Relaxed structures from a DFT study of Al(CH3)Cp adsorbed on Al-terminated NiAl(100)

They can include metastable forms and reference structures, such as a clean host or a free molecule. Learned potentials proposed many of the starting structures, and made any amorphous part.

A slab (Al49C6H8Ni36), relaxed in rev-vdW-DF2 with the first 48 atoms held:
99
Lattice="10.3862 0 0 -3.9947 9.5872 0 0 0 27.5" pbc="T T F"
Al 1.997 0.4 6
Al 5.992 1.198 6
Al -0.399 1.997 6
Al 3.595 2.796 6
Al 7.59 3.595 6
Al 1.198 4.394 6
Al 5.193 5.193 6
Al -1.198 5.992 6
Al 2.796 6.791 6
Al 6.791 7.59 6
Al 0.399 8.389 6
Al 4.394 9.188 6
Ni 0 0 7.44
Ni 3.995 0.799 7.44
Ni 7.989 1.598 7.44
Ni 1.598 2.397 7.44
Ni 5.593 3.196 7.44
Ni -0.799 3.995 7.44
Ni 3.196 4.794 7.44
Ni 7.19 5.593 7.44
Ni 0.799 6.392 7.44
Ni 4.794 7.19 7.44
Ni -1.598 7.989 7.44
Ni 2.397 8.788 7.44
Al 1.997 0.4 8.881
Al 5.992 1.198 8.881
Al -0.399 1.997 8.881
Al 3.595 2.796 8.881
Al 7.59 3.595 8.881
Al 1.198 4.394 8.881
Al 5.193 5.193 8.881
Al -1.198 5.992 8.881
Al 2.796 6.791 8.881
Al 6.791 7.59 8.881
Al 0.399 8.389 8.881
Al 4.394 9.188 8.881
Ni 0 0 10.321
Ni 3.995 0.799 10.321
Ni 7.989 1.598 10.321
Ni 1.598 2.397 10.321
Ni 5.593 3.196 10.321
Ni -0.799 3.995 10.321
Ni 3.196 4.794 10.321
Ni 7.19 5.593 10.321
Ni 0.799 6.392 10.321
Ni 4.794 7.19 10.321
Ni -1.598 7.989 10.321
Ni 2.397 8.788 10.321
Al -0.387 2.014 11.747
Al 4.384 9.17 11.747
Al 2 0.399 11.78
Al 5.981 1.186 11.756
Al 3.598 2.785 11.793
Al 7.597 3.611 11.756
Al 1.201 4.386 11.761
Al 5.204 5.195 11.793
Al -1.212 6.002 11.775
Al 2.805 6.791 11.761
Al 6.792 7.588 11.78
Al 0.385 8.397 11.774
Ni 7.997 1.593 13.142
Ni 0.8 6.391 13.123
Ni 10.347 0.026 13.185
Ni 5.613 3.183 13.174
Ni -0.783 4.037 13.223
Ni 3.181 4.803 13.195
Ni 2.364 8.757 13.222
Ni 3.993 0.775 13.291
Ni 1.617 2.418 13.255
Ni 7.212 5.603 13.291
Ni 4.781 7.164 13.256
Ni -1.575 7.974 13.29
Al 1.954 0.409 14.599
Al 6.027 1.203 14.578
Al -0.427 2.015 14.558
Al 7.598 3.561 14.578
Al 6.765 7.626 14.599
Al 4.367 9.206 14.557
Al 3.639 2.792 14.715
Al 1.212 4.383 14.678
Al 5.213 5.154 14.717
Al -1.181 5.983 14.747
Al 2.812 6.783 14.678
Al 0.415 8.376 14.747
C -0.165 6.095 16.519
C 0.702 7.395 16.519
C 0.86 4.921 16.6
C 2.18 6.901 16.6
Al 3.806 4.386 16.984
H 0.452 4.052 17.143
H 2.825 7.613 17.143
C 2.134 5.502 17.235
H -0.852 6.091 17.384
H 0.441 8.031 17.383
H 5.701 3.106 18.222
H 1.99 5.598 18.338
C 4.828 3.701 18.529
H 4.187 3.063 19.161
H 5.188 4.53 19.16

A slab (Al49C6H8Ni36), relaxed in rev-vdW-DF2 with the first 48 atoms held:
99
Lattice="10.3862 0 0 -3.9947 9.5872 0 0 0 27.5" pbc="T T F"
Al 1.997 0.4 6
Al 5.992 1.198 6
Al -0.399 1.997 6
Al 3.595 2.796 6
Al 7.59 3.595 6
Al 1.198 4.394 6
Al 5.193 5.193 6
Al -1.198 5.992 6
Al 2.796 6.791 6
Al 6.791 7.59 6
Al 0.399 8.389 6
Al 4.394 9.188 6
Ni 0 0 7.44
Ni 3.995 0.799 7.44
Ni 7.989 1.598 7.44
Ni 1.598 2.397 7.44
Ni 5.593 3.196 7.44
Ni -0.799 3.995 7.44
Ni 3.196 4.794 7.44
Ni 7.19 5.593 7.44
Ni 0.799 6.392 7.44
Ni 4.794 7.19 7.44
Ni -1.598 7.989 7.44
Ni 2.397 8.788 7.44
Al 1.997 0.4 8.881
Al 5.992 1.198 8.881
Al -0.399 1.997 8.881
Al 3.595 2.796 8.881
Al 7.59 3.595 8.881
Al 1.198 4.394 8.881
Al 5.193 5.193 8.881
Al -1.198 5.992 8.881
Al 2.796 6.791 8.881
Al 6.791 7.59 8.881
Al 0.399 8.389 8.881
Al 4.394 9.188 8.881
Ni 0 0 10.321
Ni 3.995 0.799 10.321
Ni 7.989 1.598 10.321
Ni 1.598 2.397 10.321
Ni 5.593 3.196 10.321
Ni -0.799 3.995 10.321
Ni 3.196 4.794 10.321
Ni 7.19 5.593 10.321
Ni 0.799 6.392 10.321
Ni 4.794 7.19 10.321
Ni -1.598 7.989 10.321
Ni 2.397 8.788 10.321
Al -1.208 6 11.742
Al 6.792 7.59 11.741
Al 4.395 9.202 11.735
Al 2.007 0.437 11.784
Al 5.985 1.198 11.768
Al -0.384 2.012 11.771
Al 3.58 2.772 11.811
Al 7.575 3.603 11.769
Al 1.206 4.354 11.77
Al 5.168 5.186 11.772
Al 2.817 6.775 11.765
Al 0.411 8.391 11.763
Ni 7.961 1.622 13.242
Ni 5.587 3.19 13.237
Ni -0.816 4.052 13.196
Ni 7.13 5.615 13.238
Ni 0.833 6.358 13.184
Ni 4.842 7.239 13.222
Ni -1.624 8.002 13.167
Ni 2.441 8.782 13.226
Ni -3.974 9.583 13.172
Ni 3.996 0.769 13.273
Ni 3.145 4.713 13.266
Ni 1.653 2.387 13.484
Al -0.454 2.027 14.54
Al -1.231 6.048 14.538
Al 6 1.165 14.622
Al 7.59 3.641 14.627
Al 5.136 5.197 14.603
Al 2.856 6.788 14.565
Al 0.437 8.314 14.583
Al 4.444 9.233 14.568
Al 2.028 0.259 14.684
Al 1.123 4.495 14.657
Al 6.788 7.569 14.672
Al 3.742 2.76 14.798
Al 1.685 2.547 16.298
C 6.849 8.296 16.581
C -2.453 9.426 16.649
H 0.384 5.362 16.675
C 1.138 4.562 16.842
C 5.585 9.03 16.901
H 4.615 8.531 17.034
H 2.046 5.048 17.229
H -1.533 9.088 17.151
C 9.812 0.732 17.308
H 7.016 7.468 17.298
C 0.878 1.044 17.381
H 9.027 1.412 17.652
H 0.657 3.995 17.667
H 1.173 1.17 18.445
